At the RPBE//rev-vdW-DF2 level, the reaction CH3C(CH3)NCCH2* → CH3C(CH2)NCCH2* + H* on Si-terminated CoSi2(111) (remark: not checked against measurements) shows a ΔE_rxn (species adsorbed separately) of 0.06 eV.

According to rev-vdW-DF2, the reaction MoO2Cl2* → MoOCl2* + O* on Mo(110) (remark: this method puts whole depositions too far uphill) has a ΔE_rxn (species adsorbed separately) of -0.33 eV.

At the r2SCAN+rVV10//rev-vdW-DF2 level, RhCl(PF3)* → RhCl* + PF3* on CN/Rh(111) (CN precoverage = 2.0 nm⁻²) (A = 1.01 nm²) (remark: this method puts whole depositions too far uphill; the slab's lower magnetic state isn't used) shows a ΔE_rxn (species adsorbed separately) of -0.37 eV.

At the rev-vdW-DF2 level, Mo(NH)(CO)* → MoN(CO)* + H* on the Mo/N-terminated β-Mo2N(001) surface (remark: this method puts whole depositions too far uphill) shows a ΔE_rxn (species adsorbed separately) of 0.20 eV.